{"formula": "K₂Na(O₂)₂", "sg": "Ibam", "xc": "HSE06", "theoretical smallest direct band-gap energy E_g,dir [eV]": 0.33}
{"formula": "CdI2-type TiCl₂", "xc": "HSE06", "theoretical smallest direct band-gap energy E_g,dir [eV]": 2.84}
{"formula": "SrPdWO₆", "sg": "P312", "xc": "r²SCAN", "theoretical smallest direct band-gap energy E_g,dir [eV]": 2.02, "theoretical SOC-corrected band gap [eV]": 1.87}
{"formula": "ScAlO₃", "sg": "P2₁/m", "xc": "HSE06", "theoretical smallest direct band-gap energy E_g,dir [eV]": 6.97, "theoretical SOC-corrected band gap [eV]": 6.78}
{"formula": "Ce₂NpO₆", "sg": "P3̄m1", "xc": "HSE06", "theoretical smallest direct band-gap energy E_g,dir [eV]": 1.97}
{"formula": "Sr₁₀Al₂ClF₂₅", "sg": "Fd3̄m", "xc": "r²SCAN", "theoretical smallest direct band-gap energy E_g,dir [eV]": 7.41}
{"formula": "LiMn(PO4)2", "sg": "P-1", "xc": "HSE06", "theoretical smallest direct band-gap energy E_g,dir [eV]": 2.31}
{"formula": "BiGeTe₃", "sg": "P3̄1m", "xc": "GW (G0W0@r2SCAN)", "theoretical smallest direct band-gap energy E_g,dir [eV]": 0.83, "renormalisation factor Z at the valence-band maximum": 0.75, "CBM quasiparticle weight Z": 0.76}
{"formula": "Er2SiAt2", "sg": "P-3m1", "xc": "HSE06", "remark": "4f levels left out", "theoretical smallest direct band-gap energy E_g,dir [eV]": 0.92}
{"formula": "Ba₃CaTc₂O₉", "sg": "P3̄m1", "xc": "r²SCAN", "theoretical smallest direct band-gap energy E_g,dir [eV]": 0.13}
{"formula": "C₂H₇K₂NO₁₃V₂", "sg": "P1̄", "xc": "HSE06", "theoretical smallest direct band-gap energy E_g,dir [eV]": 4.19, "theoretical SOC-corrected band gap [eV]": 4.19}
{"formula": "Tl2WF7", "sg": "Cc", "xc": "r2SCAN+U", "theoretical smallest direct band-gap energy E_g,dir [eV]": 2.04, "theoretical SOC-corrected band gap [eV]": 2.00}
{"formula": "LiTiIrSi", "sg": "F4̄3m", "xc": "HSE06", "theoretical smallest direct band-gap energy E_g,dir [eV]": 2.42, "theoretical SOC-corrected band gap [eV]": 1.78, "theoretical lowest direct bandgap including spin-orbit interaction [eV]": 2.30}
{"formula": "LaIn3Se6", "sg": "P21/m", "xc": "HSE06", "theoretical smallest direct band-gap energy E_g,dir [eV]": 1.10, "theoretical SOC-corrected band gap [eV]": 0.99}
{"formula": "C14H10O6S", "sg": "P21/m", "xc": "HSE06", "theoretical smallest direct band-gap energy E_g,dir [eV]": 4.01, "theoretical SOC-corrected band gap [eV]": 3.87}
{"formula": "Ba₃P₆O₆N₈", "sg": "P3̄", "xc": "HSE06", "theoretical smallest direct band-gap energy E_g,dir [eV]": 6.13, "theoretical SOC-corrected band gap [eV]": 6.02}
{"formula": "BaYbMnSe3", "sg": "Cmcm", "xc": "HSE06", "theoretical smallest direct band-gap energy E_g,dir [eV]": 1.22}
{"formula": "RaPtCl₅", "sg": "C2/c", "xc": "HSE06", "theoretical smallest direct band-gap energy E_g,dir [eV]": 0.82}
{"formula": "Rb₃PbMg₂Cl₉", "sg": "P3̄m1", "xc": "HSE06", "theoretical smallest direct band-gap energy E_g,dir [eV]": 5.34, "theoretical SOC-corrected band gap [eV]": 4.30, "theoretical lowest direct bandgap including spin-orbit interaction [eV]": 4.71}
{"formula": "Na₂OsBr₆", "sg": "P2₁/c", "xc": "r2SCAN+rVV10", "theoretical smallest direct band-gap energy E_g,dir [eV]": 0.46, "theoretical SOC-corrected band gap [eV]": 0.44}
{"formula": "C₉H₁₀N₂O₅", "sg": "P1̄", "xc": "HSE06", "theoretical smallest direct band-gap energy E_g,dir [eV]": 4.63, "theoretical SOC-corrected band gap [eV]": 4.58}
{"formula": "K₂PuF₇", "sg": "C2/c", "xc": "HSE06", "theoretical smallest direct band-gap energy E_g,dir [eV]": 3.21}
{"formula": "Na2Mn2Se3", "sg": "C2/c", "xc": "r²SCAN", "theoretical smallest direct band-gap energy E_g,dir [eV]": 2.38}
{"formula": "Li₃PbMnO₆", "sg": "P1", "xc": "HSE06", "theoretical smallest direct band-gap energy E_g,dir [eV]": 1.63, "theoretical SOC-corrected band gap [eV]": 1.50}